Simulation summary

Calculations on Ag₂La₄As₄SO [Cm] with SevenNet-0 (machine-learned potential) yield a ΘD (elastic) of 205.4 K. With GGA-PBEsol, we obtain for Ca2LuSbO6 [R-3] a ΘD (elastic) of 505.6 K. With GGA-PBEsol, we obtain for Al2NP [Cm] a ΘD (elastic) of 659.0 K. Calculations on Hg₂Mg₂SeTe₃ [Pm] with r²SCAN yield a ΘD (elastic) of 160.5 K. Calculations on Al₂InP₂Sb [P3m1] with GGA-PBEsol yield a ΘD (elastic) of 293.4 K. With GGA-PBEsol, we obtain for AlGa₃P₃As [Pm] a ΘD (elastic) of 413.7 K. Calculations on CaV2B6 [Immm] with MACE-MPA-0 (machine-learned potential) yield a ΘD (elastic) of 994.6 K. Calculations on intermetallic TiNi₃Al₆ [Amm2] with MACE-MPA-0 (machine-learned potential) yield a ΘD (elastic) of 410.6 K.